Crystal & Space group & Case & experimental value & Theory & Remark & Result \\
\hline
cerium iron germanide CeFeGe$_{3}$ & I4mm & at 5 GPa & - & DFT (r2SCAN) & without LO-TO splitting & highest phonon wavenumber at q = 0 (without LO–TO splitting) 346 cm⁻¹ \\
magnesium oxide MgO & F-43m & - & MgO (Fm-3m): longitudinal speed of sound 9.692 km/s, Debye temperature 945 K (300 K, from elastic constants); MgO (cubic, Fm-3m): Poisson's ratio 0.175 (polycrystal, 293 K); MgO (rock salt, Fm-3m): transverse speed of sound 6.05 km/s (polycrystal) & DFT-LDA & - & ν (Hill average) 0.339; longitudinal sound velocity v$_{l}$ (polycrystalline) 8.217 km/s; polycrystalline transverse sound velocity 4.052 km/s; θ$_{D}$ from elastic constants 598.7 K \\
cinnabar-type HgO & - & - & - & r2SCAN+D3(BJ) & - & wavenumber of the lowest-lying optical phonon at the Brillouin zone centre (negative if imaginary) 39.67 cm⁻¹ \\
ZrPb2S5Se & P3m1 & - & - & rVV10 & - & bulk modulus K 35 GPa \\
K$_{2}$AgLiTeSe & I2$_{1}$2$_{1}$2$_{1}$ & - & - & DFT-LDA & - & formation energy per atom -0.97 eV/atom \\
Ca$_{2}$PdAu intermetallic & Amm2 & - & - & PET-OMAD-S (machine-learned potential) & - & wavenumber of the lowest-lying optical phonon at the Brillouin zone centre (negative if imaginary) 76.20 cm⁻¹ \\
manganese mercury selenide MnHg$_{3}$Se$_{4}$ & P-42m & - & - & N12 & - & theoretical band-gap energy 0.00 eV \\
lead magnesium platinum telluride Pb$_{3}$MgPtTe$_{5}$ & R3m & - & - & DFT (PBEsol) & - & near-Fermi-level density of states (DOS, window half-width ≈ 0.2 eV) 0.384 states/eV per atom \\